First-principles data

When triclinic BiSbP2S2 [P1] is calculated with LAK (remark: doubtful: it includes the strain energy of another functional's geometry), the excess enthalpy over a mechanical mixture of P1 SbPS and P1 BiPS is -15.41 meV/atom.

We ran PBEsol on monoclinic Sc4GeO8 [C2/m] (remark: doubtful) and found that its m_h* (harmonic average over directions) is 6.340 mₑ.

We ran HSE06 on orthorhombic HfZr2N3 [Immm] (lattice fixed to that of Zr2NbN3) and found that its computed E_g is 0.00 eV.

When Li2TeIBr5 [Cm] (+2% uniaxial strain along [100], other dimensions held) is calculated with HSE06+D3, the computed E_g is 2.79 eV.

When triclinic Pb2GeO4 [P1] (lattice fixed to that of SnPb2O4) is calculated with rVV10, the computed lowest direct band-gap energy E_dir is 1.521 eV.

We ran PET-OMAD-S (machine-learned potential) on BaVSbO6 [P312] and found that its volume is 14.8 Å^3/atom.

When BaIrF6 [R-3m] is calculated with r2SCAN, the average DOS within approximately ±0.2 eV of the Fermi level is 0.695 states/eV per atom and the spin polarization around the Fermi energy is -99.97 %.

We ran revTPSS on rhombohedral ordered Cd0.25Zn0.75Te [R3m] and found that its computed lowest direct band-gap energy E_dir is 1.074 eV.

We ran PET-OMat-S (machine-learned potential) on tetragonal CdCaK2Sb2 [P-4m2] (remark: without LO-TO splitting) and found that its highest Γ-point phonon frequency is 199 cm-1.

We ran PBEsol on Ca2AuCu3 [Cm] and found that its electron-phonon resistivity at 300 K is 8.9 μΩ-cm.

When ScCoRhSi2 [I-4m2] is calculated with rSCAN, the average DOS within approximately ±0.2 eV of the Fermi level is 0.430 states/eV per atom.

When IrPt4 [I4/m] is calculated with SevenNet-l3i5 (machine-learned potential), the lowest zone-center optical phonon frequency (negative if imaginary) is 78.22 cm-1.